Simulation summary

[RPBE//rev-vdW-DF2] atomic H adsorbed on Ir(111) precovered with 5.0 CH3C per nm², 1.61 nm² cell (remark: the same calculation in rev-vdW-DF2 missed its lab check on clean surfaces; the clean surface's cell may differ in width): ΔE_ads relative to the clean surface (positive = weaker adsorption) = 0.11 eV
[rev-vdW-DF2] H2 adsorbed on a (10-15) ruthenium surface already carrying 2.4 acetylacetonate groups per square nanometer, 1.69 nm² cell, acac: acetylacetonate (remark: this method missed its lab check on clean surfaces; it may split as it lands; the clean surface's cell may differ in width): ΔE_ads relative to the clean surface (positive = weaker adsorption) = 0.09 eV
[optB88-vdW//rev-vdW-DF2] H2O on Mo(110) with 2.9 preadsorbed (CH3)3CN per nm², slab cell with a surface area of 1.75 nm² (remark: the same calculation in rev-vdW-DF2 missed its lab check on clean surfaces; the clean surface's cell may differ in width): ΔE_ads relative to the clean surface (positive = weaker adsorption) = 0.16 eV
[optB88-vdW//rev-vdW-DF2] RuCp2 adsorbed on Al-terminated RuAl(100) precovered with 16.1 H per nm², 1.61 nm² cell (remark: the same calculation in rev-vdW-DF2 missed its lab check on clean surfaces; it binds differently on the clean surface): ΔE_ads relative to the clean surface (positive = weaker adsorption) = -1.26 eV